Simulation summary

Task: estimate the r²SCAN result for orthorhombic B4 Ga1 Ti3 in Pmmm.
Answer: shear modulus μ 178 GPa, Young's modulus 414 GPa, lateral contraction ratio ν 0.16, D_calc 5.24 g/cm3, bulk modulus 204 GPa and universal elastic anisotropy index 0.38

Q: What does r²SCAN give for cubic Ga1 Mn1 Nb1 Ru1 in F-43m?
A: The shear modulus μ is 61.0 GPa, the Young's modulus is 164 GPa, the lateral contraction ratio ν is 0.35, the D_calc is 8.93 g/cm3, the bulk modulus is 177 GPa and the universal elastic anisotropy index is 2.9.

Q: What does r²SCAN give for NiPt2Sn4 in R-3m?
A: The shear modulus μ is 43.7 GPa, the Young's modulus is 117 GPa, the lateral contraction ratio ν is 0.34, the D_calc is 10.8 g/cm3, the bulk modulus is 119 GPa and the universal elastic anisotropy index is 0.39.

Q: What does r²SCAN give for La2ScIr4Si3 in P-4m2?
A: The shear modulus μ is 63.4 GPa, the Young's modulus is 168 GPa, the lateral contraction ratio ν is 0.32, the D_calc is 10.6 g/cm3, the bulk modulus is 159 GPa and the universal elastic anisotropy index is 0.10.